Calculated properties

HSE06 run on m-hafnia, Sc-vacancy pair (ScHf–VO), on O bonded to 4 Hf at 2.20 Å on average, magnetization 1 μB per cell at charge 0 and 0 μB per cell at charge -1, not the lowest-energy form at charge 0 (remark: such values missed their lab check) finished: energy released on relaxing charge state 0 from the equilibrium geometry of charge state -1 to its own = 0.99 eV, Huang–Rhys factor in charge state 0, starting from the geometry of charge state -1 = 29, effective phonon energy at charge 0, 0/-1 configuration coordinate = 27 meV, energy released on relaxing charge state -1 from the equilibrium geometry of charge state 0 to its own = 0.98 eV, Huang–Rhys factor in charge state -1, starting from the geometry of charge state 0 = 28, effective phonon energy at charge -1, 0/-1 configuration coordinate = 28 meV
PBE0-D3(BJ)/SMD//B3LYP-D4 run on aqueous acid attack by H3O⁺ on cluster-modeled low-k organosilicate (Si(CH3)2(OH)-OH) with hydrolytic Si-O bond rupture, with 3 extra explicit water molecules and 1 M etchant, via an associative route (remark: this method missed its lab check; probably too high, as the hydronium must stay beside the bond) finished: free energy of activation ΔG_act (25 °C, max. rise from reactants or any prior minimum) = 78.4 kJ/mol, log10 k (Eyring, per bond, k in s⁻¹, 25 °C, 1 M etchant) = -0.9
HSE06 on r2SCAN geometries run on amorphous gallium zinc oxide with an atomic Ga:Zn ratio of 1:1, O atom (bonded to 3 Ga; 2.53 Å from the defect) at interstitial H (charge -1; as H on metal; nearest metals Zn at 1.7 Å, Ga at 1.8 Å, Zn at 3.1 Å, Zn at 3.2 Å and Ga at 3.2 Å) (remark: such values missed their lab check; a learned potential made the glass; usually not the lowest form at this charge) finished: ¹⁷O quadrupolar coupling constant C_Q = 6.16 MHz
r2SCAN on HSE06 geometries run on low quartz (silica), C-Cu pair (C_O–Cu_i), charge +2, spin 1/2, about C1 symmetry, nucleus: Si with 3 O at 1.59 to 1.60 Å and 1 C at 1.85 Å, 1.85 Å from the atom with the most spin (remark: may be spin-contaminated) finished: net unpaired spin inside the atomic Voronoi polyhedron = 0.007 electrons
PBEsol on rescaled r2SCAN geometries run on nickel monosilicide (NiSi) [Pnma], suspended (001)-oriented film, 1.11 nm in thickness,, 16 atomic planes, both surfaces ending in Si 0.59 Å above the adjacent Ni plane as cut, ordered N overlayer adsorbed on the upper surface at a coverage of 5.9 atoms nm⁻² (remark: not checked against measurements) finished: E_ads per N atom (vs. ½ N2, negative = exothermic, ZPE excluded) = -0.22 eV
DD-PBE0 on HSE06 geometries run on alpha-aluminum oxide, Ga-Ge pair (GaAl–GeAl), charge 0, spin 1/2, about C3 symmetry, nucleus: Ge with 6 O at 1.97 to 2.12 Å, part of the defect and with the most spin (remark: this charge is never the stable one; the isotropic part lacks core polarization) finished: ⁷³Ge isotropic HF parameter a = -1689 MHz, ⁷³Ge dipolar hyperfine constant T (A∥ = a_iso + 2T) = -0.55 MHz
r²SCAN run on ordered Hf0.5Zr0.5O2 [P21], Zr-site Pd (PdZr), atomically ordered alloy finished: nearest-neighbour Pd–O distance, charge state -4 = 2.06 Å, off-center displacement of Pd (charge state -4) = 1.17 Å
TASK run on H interstitial near the GeO2–Ge(111) interface, 1.2 Å inside a-GeO2 from interface 1, O coordination number 1 (q = +1) and 1 (q = -1) (remark: one site in one model; shallow levels aren't counted; the H stays a proton, with its electrons on the stack's own atoms) finished: q(EF = E_VBM), Ge = 1 e, stable charge q with the Fermi energy at the bottom of the Ge conduction band = -1 e
HSE06 on r2SCAN geometries run on a-InGaZnO (In:Ga:Zn = 2:1:2), In atom (bonded to 5 O at 2.15 to 2.27 Å), undefected host, quenched structure no. 6 (remark: such values missed their lab check, which had only other elements; a learned potential made the glass) finished: ¹¹⁵In nuclear quadrupole coupling constant (C_Q) = 207 MHz
harmonic transition-state theory on optB88-vdW//rev-vdW-DF2 run on the reaction Mo((CH3)3CN)2(N(CH3)2)2* → Mo((CH3)3CN)2(CH3NCH2)(N(CH3)2)* + H* on Mo(110) precovered with 9.1 CO per nm², 1.75 nm² cell (remark: the same calculation in rev-vdW-DF2 missed its lab check on clean surfaces' barriers; any barrier to entering the layer is left out; may be too fast, as any rise to the separated fragments isn't counted) finished: common logarithm of the reaction probability per surface collision from the gas phase at 300 °C, layer blocking not included = 0.0
HSE06 run on monoclinic ZrO2 [P21/c], interstitial O, net spin 0 μB at charge 0 and 1 μB at charge -1 (remark: a lower electronic state was found; one charge is never the lowest (negative U); such values missed their lab check) finished: energy released on relaxing charge state 0 from the equilibrium geometry of charge state -1 to its own = 2.93 eV
PBE0-D3(BJ)//ωB97X-D3(BJ) run on gaseous Pd(OH)(dmap), name: (1-dimethylamino-2-propoxo)(hydroxo)palladium (remark: not checked against measurements; the ion is at best metastable) finished: first adiabatic ionization energy = 7.28 eV
PBE0-D3(BJ) on r2SCAN+rVV10 geometries run on amorphous MgSiO3, one Kr atom (remark: not checked against measurements; a learned potential made the glass; in some cells a lower path may be missing, or counted from a lower form of the glass, or one of the path's saddles is unconfirmed, so the barrier may be too low) finished: activation energy for permeation, from the gas phase to the top of the easiest path through the glass (median of 5 cells) = 4.11 eV, energy barrier for diffusion along the easiest path through the glass (highest point minus lowest-energy site, median of 5 supercells) = 3.72 eV
r²SCAN run on wurtzite GaN [P63mc], Zn on Ga's site next to interstitial F, charge 0 (remark: such values missed their lab check, which had only other elements) finished: initial-state Ga 2p core-level binding energy shift relative to the pristine crystal for an atom 3.6 Å from the defect center (higher value of 2 inequivalent site types at that distance) = -0.05 eV
PBEsol ΔSCF on r2SCAN+rVV10 geometries run on hydroxylated β-Ga2O3(010) surface with 5.8 terminal and 5.8 bridging OH groups per nm², surface O atom (bonded to H and Ga, and to Ti of the adsorbate; 0.4 Å below the adsorbate-free surface's top heavy atom; one of 2 alike) beside the adsorbed product of the step O-H* + Ti(OiPr)4 → O-Ti(OiPr)3* + iPrOH, coverage 0.73 × 10¹⁴ cm⁻² (remark: its lab check passed, but had no case like this; the product may have lower forms) finished: O 1s core-level binding energy (CLBE, from the surface's pre-adsorption vacuum level, aligned to one measured peak) = 537.04 eV, O 1s core-level shift with respect to the substrate line = 1.27 eV
rev-vdW-DF2 run on Si(100)-(2×1) with the dangling bond of each dimer atom saturated by H, band of the antisymmetric Ir-O stretch of O bonded to C and Ir (mixed with the C-C stretch of CH3 bonded to C; one mode per cell) at the reacting site after the step Si-H* + Ir(acac)3 → Si-Ir(acac)2* + Hacac, cell area 1.2 nm² (remark: the product may have lower forms) finished: harmonic vibrational wavenumber ν̃ = 457 cm^-1
RPBE//rev-vdW-DF2 run on CH3CHC(ads) → CH2CHC(ads) + H(ads) on Si-terminated Mo5Si3(110) finished: barrier height from the adsorbed reactant to the transition state = 1.16 eV
r²SCAN run on amorphous indium zinc oxide with an atomic In:Zn ratio of 1:3, O atom (of a hydroxyl; neighbours Zn at 2.06 Å (which has 4 O), Zn at 2.07 Å (4 O), In at 2.18 Å (6 O); H at 0.979 Å; 0.98 Å from the defect) at interstitial H (charge +1; as a hydroxyl; nearest metals Zn at 2.3 Å, Zn at 2.5 Å, Zn at 2.5 Å, Zn at 2.5 Å and In at 2.6 Å) (remark: not checked against measurements; a learned potential made the glass; without the cell's charged background, about 0.2 eV higher per unit of positive charge; with the core hole its sign may differ) finished: initial-state ΔBE(O 1s) vs. the O mean in the defect-free film = 1.17 eV, initial-state ΔBE(O 1s) vs. the same atom without the defect = 1.91 eV
r2SCAN-D4//ωB97X-D3(BJ) run on gas-phase dissociative ionization e⁻ + Hf(NMe2)3(O2CH) → Hf(NMe2)3 + O2CH⁺ (rearranged) + 2 e⁻ (remark: not checked against measurements) finished: thermodynamic energy threshold E_thr at 0 K = 13.40 eV
PBEsol + Kubo-Greenwood run on titanium disilicide (TiSi2) [Fddd], random substitution of titanium by niobium, mean over directions with stationary atoms, defect-to-lattice-site ratio 2.9:100, or 9% of the titanium positions (remark: the extrapolation to zero broadening is over 20% unsure; may be somewhat high, as the method gives the perfect crystal a resistivity too) finished: residual (zero-temperature) resistivity = 6.0 μΩ·cm, ρ_res/c (c = defect concentration) = 2.1 μΩ cm per % of sites
r²SCAN run on niobium disilicide (NbSi2) [P6222], Ta diffusion via vacancies, substitutional on the Nb site, paired with a Nb vacancy, chemical potentials limited by the elemental phases or spontaneous vacancy formation, competing compounds neglected (remark: this method missed its lab check; an upper bound; diffusion in real samples may be far faster) finished: activation energy for diffusion including vacancy formation in the niobium-rich limit = 9.01 eV, activation energy for diffusion including vacancy formation in the silicon-rich limit = 7.41 eV
PBEsol run on titanium nitride (TiN) [Fm-3m], Cu adatom on the (100) surface, unreconstructed vicinal (501) surface, steps along [010], 10.5 Å terraces, one Cu per 8.4 Å of step, Cu at the step bonded to 1 step-edge N, 1 step-foot N, 1 subsurface Ti and 2 step-edge Ti (remark: not checked against measurements) finished: E − E(most stable terrace site) = -1.38 eV
PBEsol run on β-Si3N4(0001) with 6.0 NH2/nm² and 6.0 NH/nm², band of the symmetric N-H stretch of hydrogen-bonded NH2 bonded to Si (one mode per cell) at the reacting site after the step Ru(chd)(CO)3 → Ru(chd)(CO)2* + CO (chd = 1,3-cyclohexadiene), cell area 1.5 nm² (remark: such values missed their lab check in r2SCAN+rVV10; the product may have lower forms) finished: harmonic vibrational wavenumber ν̃ = 3403 cm^-1
r²SCAN run on Co interstitial defect in hydrogenated amorphous silicon nitride with excess Si (SiN:H, 13 at.% H), charge state +1, EF at midgap, averaged over the lowest-energy site of each cell (remark: not checked against measurements; the glass is a bond-switching model; the glass settled further in some cells) finished: solution energy with respect to elemental bulk Co = 1.47 eV, E_sol (ref. free Co atom) = -3.16 eV